HSEsol run on iridium monoboride [No. 187] finished: calculated band gap = 0.00 eV
rev-vdW-DF2 run on BaSe3 [P4/mbm] finished: hole mass (harmonic mean over directions) = 0.575 m_e, shear modulus (Hill average) = 26.96 GPa, Young's modulus (Hill average) = 67.35 GPa, energy relative to the P-421m structure = 45.71 meV/atom, Poisson's ratio (Hill average) = 0.249
SevenNet-0 (machine-learned potential) run on Ba₂Au [No. 225] finished: lowest optical phonon at the zone centre (negative if imaginary) = 48.38 cm⁻¹
rigid-ion Morse (force field) run on titanium orthosilicate [No. 82], +1.5% biaxial strain in the (001) plane finished: energy relative to the unstrained cell = 2.435 meV/atom, mean in-plane stress, positive in tension = 1.293 GPa